Computed values

[mBJ] InScO3 (space group R3m, #160) (remark: doubtful): hole mass (harmonic mean over directions) = 2.048 m_e
[GGA-PBE] Sr2CaMoO6 (space group Fm-3m, #225), under 4.5 GPa pressure (remark: doubtful): hole mass (harmonic mean over directions) = 1.562 m_e
[r2SCAN+D3(BJ)] KBe2BO3F2 (space group R32, #155): hole mass (harmonic mean over directions) = 2.821 m_e
[GGA-PBEsol] Pb2TiSiO6 (space group Fm-3m, #225): hole mass (harmonic mean over directions) = 0.431 m_e, shear modulus (Hill average) = 109.9 GPa, Young's modulus (Hill average) = 279.9 GPa, Poisson's ratio (Hill average) = 0.273, longitudinal speed of sound in a polycrystal = 6.322 km/s
[r²SCAN] ScIn2AlN4 (space group P-42m, #111) (remark: doubtful): hole mass (harmonic mean over directions) = 1.491 m_e
[GGA-PBEsol] Ca3O2Se (space group I4/mmm, #139): hole mass (harmonic mean over directions) = 0.388 m_e
[GGA-PBE] Na3LiI4 (space group R-3m, #166) (remark: doubtful): hole mass (harmonic mean over directions) = 0.861 m_e
[r²SCAN] AlBN2 (space group P3m1), at 10 GPa: hole mass (harmonic mean over directions) = 0.900 m_e
[RPBE] Pb2GaVO6 (space group Pmm2, #25): hole mass (harmonic mean over directions) = 0.578 m_e
[GGA-PBE] Sc2TaNbO8 (space group P2) (remark: doubtful): hole mass (harmonic mean over directions) = 2.665 m_e
[GGA-PBEsol] Mg2Pb3S4Se (space group Imm2, #44), ε_biax = +3% in the (001) plane: hole mass (harmonic mean over directions) = 0.419 m_e, energy relative to the unstrained cell = 13.68 meV/atom, mean in-plane stress, positive in tension = 3.081 GPa
[GGA-PBE] CdPbSeTe (space group Pmm2, #25): hole mass (harmonic mean over directions) = 0.567 m_e
[GGA-PBEsol] Ba3HfZr2O9 (space group Cmmm, #65), ε_biax = +1.5% in the (001) plane (remark: doubtful): hole mass (harmonic mean over directions) = 1.201 m_e
[LAK] Sc2LuAlO6 (space group P-6m2, #187), under 1.5 GPa pressure: hole mass (harmonic mean over directions) = 1.238 m_e
[LDA] WMoS3Te (space group P3m1), +1.5% biaxial strain in the (0001) plane (remark: doubtful: the gap is so narrow that the bands may be inverted): hole mass (harmonic mean over directions) = 0.690 m_e
[GGA-PBE] SrCeO3 (space group P3m1, #156), ε_biax = -3% in the (0001) plane (remark: doubtful): hole mass (harmonic mean over directions) = 3.810 m_e
[GGA-PBEsol] ZrTiN2O (space group Cm), at 20 GPa: hole mass (harmonic mean over directions) = 0.818 m_e
[PBE+D3] LiGaO2 (space group P4/mmm, #123) (remark: doubtful): hole mass (harmonic mean over directions) = 1.220 m_e
[optB88-vdW] Sc5InN6 (space group Cmmm, #65), ε_biax = -0.75% in the (100) plane (remark: doubtful): hole mass (harmonic mean over directions) = 0.348 m_e
[GGA-PBE] InGa3Al2N6 (space group Cm), -0.75% biaxial strain in the (001) plane: hole mass (harmonic mean over directions) = 0.560 m_e, energy relative to the unstrained cell = 1.690 meV/atom, mean in-plane stress, positive in tension = -2.898 GPa
[GGA-PBEsol] LaScB2S6 (space group R-3, #148): hole mass (harmonic mean over directions) = 0.658 m_e
[GGA-PBEsol] Hf2ZrS6, sheet, +0.75% biaxial strain in its plane: hole mass (harmonic mean over directions) = 0.243 m_e, energy relative to the unstrained cell = 1.068 meV/atom, mean in-plane stress, positive in tension = 0.706 N/m
[AM05] Cs2SrV4O12 (space group P4/mmm, #123), +3% [001] uniaxial strain, lateral dimensions fixed: hole mass (harmonic mean over directions) = 3.111 m_e
[r²SCAN] BaSi6N8 (space group Imm2), -0.5% biaxial strain in the (100) plane: hole mass (harmonic mean over directions) = 1.744 m_e, energy relative to the unstrained cell = 0.837 meV/atom, mean in-plane stress, positive in tension = -1.961 GPa
[GGA-PBEsol] GeSiN2O (space group Cm, #8), ε_biax = -0.5% in the (001) plane (remark: doubtful): hole mass (harmonic mean over directions) = 3.247 m_e
[LDA] VReSe4, sheet: hole mass (harmonic mean over directions) = 2.325 m_e
[r²SCAN] BaMgTe2O7 (space group Ama2, #40), [100] axis strained uniaxially by +1.5% (remark: doubtful): hole mass (harmonic mean over directions) = 1.943 m_e
[LDA] Ga4Al2P3As3 (space group P3m1), +1% uniaxial strain along [11-20], other dimensions held: hole mass (harmonic mean over directions) = 0.205 m_e
[r²SCAN] SrTiO3 (space group I4/mcm), on the lattice of SrZrO3 (remark: doubtful): hole mass (harmonic mean over directions) = 1.348 m_e
[GGA-PBE] ZnSiN2 (space group P3m1): hole mass (harmonic mean over directions) = 0.576 m_e, shear modulus (Hill average) = 91.44 GPa, Young's modulus (Hill average) = 231.9 GPa, elastic constant C11 = 299.4 GPa, elastic constant C12 = 113.2 GPa
[GGA-PBE] LiYHf2O6 (space group P4/mmm, #123) (remark: doubtful): hole mass (harmonic mean over directions) = 1.387 m_e
[rSCAN] rhombohedral GeTe, ε_biax = +1.5% in the (0001) plane: hole mass (harmonic mean over directions) = 0.231 m_e, energy relative to the unstrained cell = 3.403 meV/atom, mean in-plane stress, positive in tension = 1.344 GPa; vs lab value: GeTe (R3m): hole mass 0.3 m_e (2e+20 carriers per cm³, density-of-states)